Computed values

When Cu (Im-3m) is calculated with TM, the mean density of states in a window of roughly ±0.2 eV centred on E<sub>F</sub> is 0.310 states/eV per atom and the mean magnitude of the group velocity on the Fermi surface is 10.73 10⁵ m/s. When PtIn<sub>4</sub> (Pm-3m, No. 221) is calculated with LAK, the mean density of states in a window of roughly ±0.2 eV centred on E<sub>F</sub> is 0.514 states/eV per atom. When Zr<sub>3</sub>MoIr<sub>2</sub> (Cmmm, No. 65) (fixed Ti<sub>3</sub>MoIr<sub>2</sub> cell) is calculated with hybrid DFT (HSE06), the mean density of states in a window of roughly ±0.2 eV centred on E<sub>F</sub> is 0.363 states/eV per atom. We ran DFT (LDA) on Cu<sub>3</sub>Ni (R-3m, No. 166) and found that its mean density of states in a window of roughly ±0.2 eV centred on E<sub>F</sub> is 0.502 states/eV per atom and its mean magnitude of the group velocity on the Fermi surface is 5.555 10⁵ m/s. We ran optB88-vdW on HfTiSe<sub>2</sub>Te<sub>2</sub> (P3m1, No. 156) ((0001) in-plane biaxial strain of +2%) and found that its mean density of states in a window of roughly ±0.2 eV centred on E<sub>F</sub> is 0.287 states/eV per atom, its E(ε) − E(0) is 6.519 meV per atom and its mean in-plane stress σ<sub>∥</sub> (positive = tensile) is 2.010 GPa. We ran hybrid DFT (HSE06) on Li<sub>2</sub>In (I4/mmm, No. 139) and found that its mean density of states in a window of roughly ±0.2 eV centred on E<sub>F</sub> is 0.260 states/eV per atom and its mean magnitude of the group velocity on the Fermi surface is 10.56 10⁵ m/s. We ran DFT (LDA) on MgY<sub>3</sub>C (Pm-3m, No. 221) (uniaxial strain ε = +2% along [110]) and found that its mean density of states in a window of roughly ±0.2 eV centred on E<sub>F</sub> is 1.387 states/eV per atom. We ran DFT (PBEsol) on NiAuCd<sub>2</sub> (R3m, No. 160) and found that its mean density of states in a window of roughly ±0.2 eV centred on E<sub>F</sub> is 0.577 states/eV per atom, its mean magnitude of the group velocity on the Fermi surface is 5.230 10⁵ m/s, its polycrystalline shear modulus in the Voigt-Reuss-Hill approximation is 20.40 GPa, its aggregate Young's modulus Y (VRH) is 57.50 GPa, its elastic stiffness c11 is 137.9 GPa and its elastic stiffness c12 is 98.56 GPa.